DFT results

Within r2SCAN+D3(BJ), AlInN2 (P4/mmm) (remark: doubtful: it includes the strain energy of another functional's geometry) is found to have a mixing enthalpy with respect to Fm-3m AlN and Fm-3m InN of 328.3 meV per atom. Al3InN4 (Pm-3m) was studied in PET-OMat-S (machine-learned potential), where its mixing enthalpy with respect to Fm-3m AlN and Fm-3m InN equals 258.6 meV per atom.